LAK on r2SCAN geometries run on amorphous indium gallium zinc oxide with an atomic ratio of In:Ga:Zn = 5:1:6, Zn atom (bonded to 5 O; 3.38 Å from the defect) at interstitial H (charge -1; as a hydroxyl; nearest metals Zn at 2.4 Å, In at 2.4 Å, Zn at 2.4 Å, In at 2.5 Å and Zn at 2.9 Å) (remark: such values missed their lab check; a learned potential made the glass; the structure isn't a minimum in HSE06; it may ionize in a larger cell; metals trap two of the electrons, and in HSE06 such forms are almost never as stable as charge +1; the sign means little, as η is near 1) finished: quadrupole coupling C_Q of ⁶⁷Zn = -23.8 MHz
r2SCAN+rVV10//rev-vdW-DF2 run on BHOC(CH3)(CHC(CH3)(O))/Ir(100) (remark: the same calculation in rev-vdW-DF2 missed its lab check) finished: formation energy (against BH3(g), H2O(g), CH4(g) and H2(g)) = 1.50 eV
HSE06 run on Ti_Hf point defect close to the interface of amorphous HfO2 on amorphous InGaZn4O7, within a-HfO2, 0.7 Å beyond interface 1, first shell of 5 O (remark: one site in one model) finished: net spin moment (charge state 0) = 0.00 μB, length of the Ti atom's shortest bond, to O (charge state 0) = 1.781 Å, intrinsic atomic orbital (IAO) charge of the Ti atom (charge state 0) = 1.49 e
HISS run on monoclinic Ga2O3, aluminum–vacancy defect pair (Al(Ga)–V(O)), mean bond lengths 1.91 Å to the 3 Ga neighbours of the O site and 2.00 Å to the 6 O neighbours of the Ga site, net magnetization 1 μB at charge +1 and 0 μB at charge 0, metastable configuration of charge 0 (remark: one charge is never the lowest (negative U); the pair isn't bound at some charges; such values missed their lab check) finished: relaxation energy (charge +1, from the geometry of charge 0) = 2.19 eV, relaxation energy (charge 0, from the geometry of charge +1) = 1.49 eV